Computed values

Calculations on GaO3Y in #15 (T = 600 K) with r2SCAN yield a frequency at which the normalised accumulated lattice thermal conductivity for 100 nm crystallites reaches 50% of 74 cm-1 and a frequency at which the normalised accumulated lattice thermal conductivity for 100 nm crystallites reaches 90% of 233 cm-1.